Calculated properties

Within DFT (LDA), a (010) slab of Sn4Rh in No. 68 (t_film = 11.5 Å) (remark: doubtful: it includes the strain energy of another functional's geometry) is found to have a surface energy γ of 0.73 J/m^2. Within DFT (r2SCAN), AlScGa2In4O12 in No. 1 is found to have an E_f of -2.27 eV/atom. Within r2SCAN+D3(BJ), Nb substituting for Se in β-GaSe in P63/mmc (1 in 16) is found to have a cell parameter a of 3.747 Å, a lattice parameter c of 15.47 Å, a mean dopant-site bond length (CN = 3) of 2.696 Å and an atomic volume change ΔΩ/Ω0 of -4.379 %. Within HSE12s, S substituting for P (site 1 of 3) in In8P3Sb5 in P4mm (1 in 6) is found to have a density of states N(E) averaged over approximately EF ± 0.4 eV of 0.323 states/eV per atom. Within HISS, a freestanding sheet of ordered Hf0.6Ti0.4S0.8Se1.2 (remark: doubtful) is found to have an ionization energy of 6.43 eV. Within DFT (r2SCAN), P at the Cu position in delafossite CuLaO2 (on 1 of 8 sublattice sites) is found to have a computed max. energy gap near EF of 1.486 eV and a computed HOMO-LUMO gap of 1.486 eV. A (100) slab of GaCoZr2 in No. 11 (t_film = 10.2 Å) was studied in DFT (r2SCAN), where its computed bandgap equals 0.00 eV. Within rev-vdW-DF2, a (110) slab of Zn3Ni2Pd in No. 123 (t_film = 7.8 Å) is found to have a computed bandgap of 0.00 eV. Within MS2, a neutral Li interstitial in Ge2Si in No. 4 (24-atom host supercell, Si-rich regime) (remark: doubtful: it includes the strain energy of another functional's geometry) is found to have a formation energy of 0.69 eV. Within DFT (PBEsol), a (100) slab of MoTi4 in No. 87 (t_film = 3.6 Å) is found to have a surface energy γ of 2.41 J/m^2. Within DFT (PBEsol), ordered Zr0.5Ti1.5Ge in No. 107 is found to have a density of states N(E) averaged over approximately EF ± 0.4 eV of 0.918 states/eV per atom. Within DFT (LDA), TaSi2C3 in No. 156 (remark: doubtful: it includes the strain energy of another functional's geometry) is found to have an E_f of 0.49 eV/atom. Within DFT (PBEsol), a (100) slab of NaCsTe in No. 129 (t_film = 13.1 Å) is found to have an ionization energy of 3.82 eV. A thin (110)-oriented layer of Co5Ir4 (approx. thickness: 11 Å, orientation: {100} (parent cubic basis), substitution: Ru for outermost Co) was studied in DFT (PBEsol), where its magnetization M equals 0.38 Bohr magnetons per atom. Within r2SCAN+D3(BJ), a neutral Li interstitial in Pt4HfS2Se8 in No. 164 (calculated in a cell of 45 atoms) is found to have a computed HOMO-LUMO gap of 0.000 eV. A sheet of AuI in C2/m (1 layer) was studied in PBEsol+D3(BJ), where its electron affinity equals 3.17 eV. Within DFT (LDA), La at the vanadium position (12-fold site) in V5Se4 in No. 87 (on 1 of 15 sublattice sites) (remark: doubtful: it includes the strain energy of another functional's geometry) is found to have a substitution energy E_sub of 3.35 eV. The (010) surface of Nb3B4 in Immm (4.9 Å film) was studied in hybrid DFT (HSE06), where its density of states N(E) averaged over approximately EF ± 0.2 eV equals 0.470 states/eV per atom. Br substituting for Se in a sheet of NiSe2 (3.12% Br) was studied in DFT (r2SCAN), where its electron affinity equals 5.15 eV. A neutral Ag vacancy (site 2 of 3) in Ag5IrSc6 in No. 71 (24-site supercell, all Δμ = 0 relative to the elemental phases) was studied in hybrid DFT (HSE06) (remark: doubtful: it includes the strain energy of another functional's geometry), where its formation energy equals 1.09 eV. PdAg2PtMg2 in No. 6 was studied in AM05 (remark: doubtful: it includes the strain energy of another functional's geometry), where its ΔE_mix vs. Cmmm Mg2PtPd3 and Cmmm Mg2PtAg3 equals -18.47 meV atom⁻¹. A (010) slab of WTi5Ge2Si2 in No. 65 (t_film = 8.7 Å) was studied in DFT (PBEsol), where its E_vac − EF equals 3.99 eV. A (001) slab of Al6Ni2Co3Rh in No. 12 (t_film = 18.3 Å) was studied in CHGNet 0.3.0 (machine-learned potential), where its surface energy γ equals 1.15 J/m^2. NbSiC2 in Pmn21 was studied in r2SCAN+D3(BJ)-ATM, where its density of states N(E) averaged over approximately EF ± 0.2 eV equals 0.435 states/eV per atom. Within r2SCAN+SOC, a (100) slab of RbCl2 in No. 139 (t_film = 4.5 Å) (remark: doubtful: it includes the strain energy of another functional's geometry) is found to have a surface energy γ of 0.21 J/m^2. Within TM, a (010) slab of Sn2Ni in No. 62 (t_film = 6.0 Å) is found to have an E_vac − EF of 4.21 eV. A (110) slab of AlZnCuPd in No. 216 (t_film = 10.6 Å) was studied in hybrid DFT (HSE06), where its computed bandgap equals 0.00 eV. Ge2Si7C3 in No. 8 was studied in DFT (PBEsol), where its density of states N(E) averaged over approximately EF ± 0.4 eV equals 0.139 states/eV per atom. Ag substituting for Pt in BaPtSi3 in I4mm (1 in 5) was studied in DFT (r2SCAN), where its cell parameter a equals 4.456 Å, its lattice parameter c equals 10.08 Å, its mean dopant-site bond length (CN = 5) equals 2.647 Å and its atomic volume change ΔΩ/Ω0 equals 1.480 %. As at the Ge position in PtCaGe in No. 157 (on 1 of 9 sublattice sites) was studied in hybrid DFT (HSE06), where its density of states N(E) averaged over approximately EF ± 0.4 eV equals 0.341 states/eV per atom. Pt6CrHf in No. 123 was studied in DFT (PBEsol), where its density of states N(E) averaged over approximately EF ± 0.4 eV equals 0.860 states/eV per atom, its spin polarization near the Fermi level equals 54.11 % and its maximum site-projected spin moment equals 2.976 Bohr magnetons. Within DFT (r2SCAN), a neutral Sb vacancy (next to 10 Ti) in ZnTi10Sb5 in No. 5 (calculated in a cell of 32 atoms) (remark: doubtful: the average over energy may be far from the value at the Fermi level itself, and can even change the other way) is found to have a density of states N(E) averaged over approximately EF ± 0.4 eV of 0.901 states/eV per atom.